Calculated properties

r2SCAN meta-GGA run on ScFe2In intermetallic [Pmma] finished: bulk resistivity times mean free path along the axis where the product is largest = 49.7 ×10⁻¹⁶ Ω m²
r2SCAN meta-GGA run on Ca3La2Ag9 intermetallic [C222] finished: bulk resistivity times mean free path along the axis where the product is largest = 24.0 ×10⁻¹⁶ Ω m²
r2SCAN meta-GGA run on La7In3N2 (lanthanum indium nitride) [Cmmm] finished: bulk resistivity times mean free path along the axis where the product is largest = 37.0 ×10⁻¹⁶ Ω m²
r2SCAN meta-GGA run on Mg2Ag3Zn2 intermetallic [C2/m] finished: bulk resistivity times mean free path along the axis where the product is largest = 14.7 ×10⁻¹⁶ Ω m²
r2SCAN meta-GGA run on Cu2MnInS4 [I-42m] finished: bulk resistivity times mean free path along the axis where the product is largest = 32.3 ×10⁻¹⁶ Ω m², spin polarisation of the current = 100 %
r2SCAN+rVV10 run on PtBi2Te (platinum bismuth telluride) [Pnma] finished: bulk resistivity times mean free path along the axis where the product is largest = 42.1 ×10⁻¹⁶ Ω m²
r2SCAN meta-GGA run on Ti4Co2Zn5 intermetallic [P2/m] finished: bulk resistivity times mean free path along the axis where the product is largest = 30.9 ×10⁻¹⁶ Ω m²
r2SCAN meta-GGA run on MgNbZn6 intermetallic [P4/mmm] finished: bulk resistivity times mean free path along the axis where the product is largest = 17.4 ×10⁻¹⁶ Ω m²
r2SCAN meta-GGA run on VMn4Ru [C2] finished: bulk resistivity times mean free path along the axis where the product is largest = 24.6 ×10⁻¹⁶ Ω m²
r2SCAN meta-GGA run on Ce3Ni4Si4 (cerium nickel silicide) [Immm] finished: bulk resistivity times mean free path along the axis where the product is largest = 40.7 ×10⁻¹⁶ Ω m²
r2SCAN meta-GGA run on Sc3Rh7As4 (scandium rhodium arsenide) [C2/m] finished: bulk resistivity times mean free path along the axis where the product is largest = 38.8 ×10⁻¹⁶ Ω m²
r2SCAN meta-GGA run on TiPdCu [Pnma] finished: bulk resistivity times mean free path along the axis where the product is largest = 22.8 ×10⁻¹⁶ Ω m²
r2SCAN meta-GGA run on VFeCoNi intermetallic [Pmmm] finished: bulk resistivity times mean free path along the axis where the product is largest = 17.3 ×10⁻¹⁶ Ω m², spin polarisation of the current = -51 %
r2SCAN meta-GGA run on La2YMg9 intermetallic [R-3m] finished: bulk resistivity times mean free path along the axis where the product is largest = 19.4 ×10⁻¹⁶ Ω m²
r2SCAN meta-GGA run on La5RhIr2 intermetallic [Cmcm] finished: bulk resistivity times mean free path along the axis where the product is largest = 124 ×10⁻¹⁶ Ω m²
r2SCAN meta-GGA run on Ni3Al2Si (nickel aluminum silicide) [Cmmm] finished: bulk resistivity times mean free path along the axis where the product is largest = 14.7 ×10⁻¹⁶ Ω m²